Computed values

At the DFT-PBEsol level, Al₀.₇₅Sc₀.₂₅N in the flat-layer P6_3/mmc-type hexagonal structure (planarity imposed), 16.7% of cation sites occupied by In (stress-free, one quasi-random Al28Sc12In8N48 cell) (remark: not checked against measurements) shows an energy relative to the wurtzite phase of 141.8 meV per formula unit.
At the DD-PBE0 on r²SCAN+rVV10 geometries level, rutile TiO2 with 1 Zr for Ti in 8 formula units ((110) film at +2% biaxial strain, space group Cm) (remark: not checked against measurements; for one orientation of the dopants; its symmetry isn't settled) shows a calculated band gap of 3.34 eV.
At the B2GP-PLYP-D3(BJ)//ωB97X-D3(BJ) level, the gas-phase fragmentation of Al(NH₃) into atomic aluminum and NH₃ (remark: not checked against measurements; a structure keeps a stray imaginary mode) shows a bond dissociation energy at 0 K of 0.47 eV.
At the RPBE on r²SCAN geometries level, Sn substituting for Mo at the unstable stacking fault for 1/2[11̄1] slip on (110) in cubic Mo (space group Im3̄m) (remark: not checked against measurements) shows a segregation energy (on the site nearest the fault plane, negative if bound) of -0.673 eV.
According to RPBE//rev-vdW-DF2, the reaction Ti(CH3CH(CH3)O)4(NH3)* → Ti(CH3CH(CH3)O)3(NH3)* + CH3CH(CH3)O* on N/Ti-terminated TiN(100) (remark: this method puts whole depositions too far uphill) has a reaction energy (each species adsorbed separately) of 0.16 eV.
According to optB88-vdW//PBE0-D3(BJ), the gas-phase reaction Ir(acac)(CO)2 → Ir(CO)2 + acac (acac: acetylacetonate) (remark: not checked against measurements; spin-orbit coupling is treated only roughly) has a reaction enthalpy at 298 K of 437.6 kJ/mol.
According to DFT-PBEsol, orthorhombic Ni₃B (space group Pnma) (r2SCAN structure, axes c < a < b) has a product ρλ of resistivity and mean free path (constant mean free path, along a) of 16.1 ×10⁻¹⁶ Ω m², a product ρλ of resistivity and mean free path (constant mean free path, along b) of 8.46 ×10⁻¹⁶ Ω m², a product ρλ of resistivity and mean free path (constant mean free path, along c) of 9.58 ×10⁻¹⁶ Ω m² and a product ρλ of resistivity and mean free path (constant mean free path, from the conductivity's mean over directions) of 10.5 ×10⁻¹⁶ Ω m².
According to optB88-vdW//r²SCAN+rVV10, (dimethylamino)trimethylsilane adsorbed on α-cristobalite SiO₂(101) at a coverage of 4.9 Cl nm⁻² (1.63 nm² cell) (remark: not checked against measurements) has a molecular adsorption energy (negative if bound) of -0.58 eV.
According to harmonic transition-state theory on optB88-vdW//rev-vdW-DF2, the reaction CNH2* → NH2* + C* on Al-terminated Al3Ti(110) (remark: the same calculation in rev-vdW-DF2 missed its lab check on barriers; a lower minimum than the products' lies just after the saddle) has a log10 of the backward rate constant in s⁻¹ (300 °C, per site at unit coverages) of 0.0.
According to DFT-r2SCAN, a Zn atom (bonded to 4 O; 2.46 Å from the defect) at interstitial H (charge -1; as H on metal; nearest metals Zn at 1.7 Å, Zn at 1.8 Å, In at 2.2 Å, Zn at 2.5 Å and In at 3.2 Å) in amorphous-phase InGaZnO₄ (remark: such values missed their lab check; a learned potential made the glass; usually not the lowest form at this charge) has a quadrupole coupling C_Q of ⁶⁷Zn of -12.3 MHz and a field-gradient asymmetry η of 0.68.
At the r²SCAN+rVV10 level, isolated Li atom on substrate-free 1T-ZrS₂ single layer with a cross-layer S vacancy pair on nearest-neighbour top and bottom sites (at the transition state for passing through) (remark: the spin state depends on the k-mesh) shows a Hirshfeld moment of Li of 0.01 μB and a net spin moment of 3 μB.
According to r²SCAN with HSE06 band edges, a substitutional Ru impurity at the Pb site in tetragonal PbTiO₃ (space group P4mm) (remark: a further charge may be stable) has a highest stable charge of 4 e and a lowest stable charge of -2 e.